* ZrHf₂C₂N (C2): revPBE density of states within about 0.4 eV of the Fermi level 0.197 states/eV per atom
* Hf5ZrN6 (P2/m): r2SCAN meta-GGA density of states within about 0.4 eV of the Fermi level 0.290 states/eV per atom
* LiAuCuIn (F-43m), neutral Au-on-In antisite, 32-atom cell: GGA-PBEsol density of states within about 0.4 eV of the Fermi level 0.266 states/eV per atom
* HfNb2VO8 (Pmmm): r2SCAN meta-GGA density of states within about 0.4 eV of the Fermi level 0.310 states/eV per atom, spin polarisation near the Fermi level 75.48 %, largest spin moment on one atom 1.938 μB
* fluorite-type nickel disilicide, In atom occupying a Si lattice site (In_Si), 1/16 substitution: GGA-PBE density of states within about 0.4 eV of the Fermi level 0.286 states/eV per atom
* NbNiSi (F-43m), Co atom occupying a Ni lattice site (Co_Ni), 25% Co doping: DFT-LDA density of states within about 0.4 eV of the Fermi level 0.668 states/eV per atom
* Cu₃Al (P2₁/m), neutral Cu monovacancy (V_Cu) (next to 5 Al and 7 Cu), periodic cell with 32 atoms: GGA-PBEsol density of states within about 0.4 eV of the Fermi level 0.293 states/eV per atom
* PtPd5Si3 (Amm2), neutral Pd vacancy (site 1 of 3), 36-atom cell: r2SCAN meta-GGA density of states within about 0.4 eV of the Fermi level 0.219 states/eV per atom
* BaSrNb₆O₁₂ (R3m): GGA-PBE density of states within about 0.4 eV of the Fermi level 0.409 states/eV per atom
* spinel zinc ferrite: GGA-PBEsol (remark: not the ground state; doubtful) density of states within about 0.4 eV of the Fermi level 0.998 states/eV per atom, largest spin moment on one atom 3.312 μB; vs experimental value: ordered moment = 4 μB (spinel, for Fe, extrapolated to 0 K)
* HfZrC2 (R-3m), Cl substituting for C, 1 in 32: r2SCAN+rVV10 (remark: doubtful: the k-mesh, or the interpolation on it, may be too coarse) density of states within about 0.4 eV of the Fermi level 0.159 states/eV per atom
* HfVTe₄ (P2/m): rev-vdW-DF2 density of states within about 0.4 eV of the Fermi level 0.591 states/eV per atom, spin polarisation near the Fermi level 52.54 %, largest spin moment on one atom 1.460 μB